Computed values

| Formula | Space group | Functional | Result |
|---|---|---|---|
| monoclinic Br6PuRb2Sr | No. 14 | r2SCAN+U | ⟨V_Bader⟩(Rb) 30.4 Å³; ⟨V_Bader⟩(Sr) 19.6 Å³; ⟨V_Bader⟩(Pu) 25.4 Å³; ⟨V_Bader⟩(Br) 45.5 Å³ |
| hexagonal B2Co13La3 | No. 191 | DFT-r2SCAN | ⟨V_Bader⟩(La) 19.1 Å³; ⟨V_Bader⟩(Co) 13.0 Å³; ⟨V_Bader⟩(B) 8.4 Å³ |
| monoclinic Ga8Pd3Sr3 | No. 12 | DFT-r2SCAN | ⟨V_Bader⟩(Sr) 17.7 Å³; ⟨V_Bader⟩(Pd) 23.0 Å³; ⟨V_Bader⟩(Ga) 19.4 Å³ |
| tetragonal BiLaSr | No. 139 | r2SCAN+rVV10 | ⟨V_Bader⟩(Sr) 22.8 Å³; ⟨V_Bader⟩(La) 31.6 Å³; ⟨V_Bader⟩(Bi) 53.8 Å³ |
| La2Ir3ZnAl4 | P-4m2 | DFT-r2SCAN | ⟨V_Bader⟩(La) 21.0 Å³; ⟨V_Bader⟩(Ir) 32.9 Å³; ⟨V_Bader⟩(Zn) 18.5 Å³; ⟨V_Bader⟩(Al) 7.9 Å³ |
| tetragonal As2CdCuLa2O2 | No. 115 | DFT-r2SCAN | ⟨V_Bader⟩(La) 20.0 Å³; ⟨V_Bader⟩(Cu) 15.3 Å³; ⟨V_Bader⟩(Cd) 18.5 Å³; ⟨V_Bader⟩(As) 28.1 Å³; ⟨V_Bader⟩(O) 13.4 Å³ |
| tetragonal B2GaRh2 | No. 139 | DFT-r2SCAN | ⟨V_Bader⟩(Rh) 15.1 Å³; ⟨V_Bader⟩(Ga) 11.8 Å³; ⟨V_Bader⟩(B) 6.7 Å³ |
| triclinic C6Ca3Fe2MgO18 | No. 2 | r2SCAN+U | ⟨V_Bader⟩(Ca) 11.9 Å³; ⟨V_Bader⟩(Mg) 4.7 Å³; ⟨V_Bader⟩(Fe) 9.6 Å³; ⟨V_Bader⟩(C) 3.1 Å³; ⟨V_Bader⟩(O) 13.8 Å³ |
| C10H12MnN2O6 | C2/c | r2SCAN+rVV10 | ⟨V_Bader⟩(N) 12.7 Å³; ⟨V_Bader⟩(H) 5.2 Å³; ⟨V_Bader⟩(Mn) 9.9 Å³; ⟨V_Bader⟩(C) 6.7 Å³; ⟨V_Bader⟩(O) 15.3 Å³ |
| GdCo4B | P6/mmm | DFT-r2SCAN | ⟨V_Bader⟩(Gd) 15.8 Å³; ⟨V_Bader⟩(Co) 12.6 Å³; ⟨V_Bader⟩(B) 8.4 Å³ |
| KZnCrTe3 | P21/m | r2SCAN+rVV10 | ⟨V_Bader⟩(K) 22.4 Å³; ⟨V_Bader⟩(Zn) 15.3 Å³; ⟨V_Bader⟩(Cr) 12.7 Å³; ⟨V_Bader⟩(Te) 41.9 Å³ |
| orthorhombic plutonium diantimonide (PuSb2) | No. 64 | r2SCAN+rVV10 | ⟨V_Bader⟩(Pu) 22.5 Å³; ⟨V_Bader⟩(Sb) 30.4 Å³ |